{"formula": "Hf₃N₄", "sg": "I4̄3d, #220", "observed": "Hf3N4 (cubic (c-Hf3N4), I-43d): density 13.06 g/cm³", "xc": "DFT-PBEsol", "density [g/cm³]": 9.285}
{"formula": "La₃V₅SiO₁₄", "sg": "P1, #1", "xc": "PBE+U", "volume [Å³ per atom]": 13.6}
{"formula": "ZnGeN₂", "sg": "R3m, #160", "case": "external pressure of 12 GPa", "xc": "DFT-PBEsol", "change in volume [%]": -6.035}
{"formula": "SrScIr₄", "sg": "F4̄3m, #216", "case": "under biaxial strain of +4.5% in the (001) plane, other dimensions fixed", "xc": "DFT-PBEsol", "mean distance to the nearest neighbour [Å]": 2.799, "shortest distance from Sr to its first shell of neighbours [Å]": 3.181, "longest distance from Sr to its first shell of neighbours [Å]": 3.341}